With r2SCAN+D3(BJ), we obtain for monoclinic V2Sc2O7 (C2/m) a maximum local spin moment of 0.831 Bohr magnetons.
Calculations on MgIn2Y3Zn3 (Amm2) with OFR2 yield an electronic DOS in a window of about ±0.4 eV centered on the Fermi energy of 0.506 states/eV per atom.
Calculations on the cubic MgBaGe (110) surface (P213) (5.1 Å film) with vdW-DF-C09 (remark: doubtful: it includes the strain energy of another functional's geometry) yield a specific surface energy of 0.76 J m⁻².
Calculations on the rhombohedral CuAgF6 (11-20) surface (R-3) (13.1 Å film) with GGA-PBEsol (remark: doubtful) yield a maximum local spin moment of 0.360 Bohr magnetons.
With HSE06, we obtain for a neutral tantalum monovacancy (V_Ta) in orthorhombic Pt2Ta (Immm) (27-atom cell) an electronic DOS in a window of about ±0.4 eV centered on the Fermi energy of 0.418 states/eV per atom.
With r²SCAN, we obtain for substitutional aluminum on the gallium site (Al_Ga) in rock-salt gallium(II) telluride (1 in 27) (remark: doubtful) a substitutional energy of -0.37 eV.
With HSE06, we obtain for substitutional arsenic on the tellurium site (As_Te) (site 3 of 5) in trigonal W4Se3Te5 (P3m1) (1 in 15) a calculated HOMO-LUMO energy gap ΔE_HL of 0.000 eV.
With GGA-PBEsol, we obtain for the (010) surface of Sn2Ge3Te5 (Cm) (4.3 Å film) an average distance from each atom to its closest neighbor of 2.799 Å, a slab thickness between the outermost nuclei of 2.379 Å and a minimum distance between any two atoms of 2.758 Å.
Calculations on the (010) surface of CuFe2S3 (Pnma) (4.8 Å film) with HSE06 yield an IP of 5.52 eV.
Calculations on substitutional aluminum on the zinc site (Al_Zn) (site 1 of 2) in tetragonal Zn4LaMg8 (I4/mmm) (1 in 16) with HSE06 yield a substitutional energy of 0.00 eV.
Calculations on hexagonal Pd6Ca2Sb3 (P-62m) with OFR2 yield an electronic DOS in a window of about ±0.4 eV centered on the Fermi energy of 0.387 states/eV per atom.
Calculations on a neutral titanium monovacancy (V_Ti) in tetragonal NaBiTi2O6 (bismuth sodium titanate) (P4mm) (40-atom cell, from the pure elements) with HSE06 yield an energy of formation of 12.71 eV.
Calculations on the (100) surface of Mg5La2Sc (I4/mmm) (12.5 Å film) with r²SCAN (remark: doubtful: the cell's symmetry or starting geometry may have kept it from a lower structure) yield a specific surface energy of 0.89 J m⁻².
With r2SCAN+rVV10, we obtain for substitutional nitrogen on the oxygen site (N_O) in monoclinic K2H2MnOF5 (P21/m) (1 in 4) (remark: not the ground state; doubtful) a calculated widest DOS gap near the Fermi level E_F of 1.309 eV.
Calculations on the (001) surface of TaNb5Mo6 (Immm) (6.8 Å film) with r²SCAN yield a specific surface energy of 2.84 J m⁻².
Calculations on a neutral Hf-on-Au antisite in Hf3IrAu2Al3 (P31m) (27-atom cell, from the pure elements) with GGA-PBEsol yield an energy of formation of 3.40 eV.